Simulation summary

[rev-vdW-DF2] monoclinic TaO2(OCN) (P21, monoclinic): formation enthalpy = -1.8 eV per atom
[r2SCAN with independent particles and HSE06's gap, where absorption reaches 1 per μm] tetragonal Sb4O5 (I-4m2, tetragonal) (remark: by direct transitions alone, 0.19 eV above the indirect gap): photon energy at which the absorption coefficient reaches 1 μm⁻¹ = 3.15 eV